Calculated properties

At the HSE06 + spin-orbit coupling level, electrons in CdSnF6 (R-3) shows an absolute Seebeck coefficient S(T = 600 K) at doping level N = 1e+18 cm⁻³ of -501 μV/K, an absolute Seebeck coefficient S(T = 600 K) at doping level N = 1e+19 cm⁻³ of -305 μV/K and an absolute Seebeck coefficient S(T = 600 K) at doping level N = 1e+20 cm⁻³ of -129 μV/K.

At the r2SCAN level, Ba1 O4 (No. 14) shows an energy above the ground-state hull of 57 meV/atom, an atomisation energy per atom of 3.89 eV atom⁻¹ and a density of 3.94 g/cm^3.